Task: estimate the HSE06 on r2SCAN geometries result for an In atom (bonded to 4 O and 1 H; to 5 O without the defect; 1.97 Å from the defect) at interstitial H (charge -1; as H on metal; nearest metals Zn at 1.8 Å, In at 2.0 Å, Ga at 2.8 Å, Ga at 3.1 Å and In at 3.2 Å) in amorphous InGaZnO4 (remark: such values missed their lab check, which had only other elements; a learned potential made the glass; usually not the lowest form at this charge).
Answer: indium-115 quadrupolar coupling C_Q -209 MHz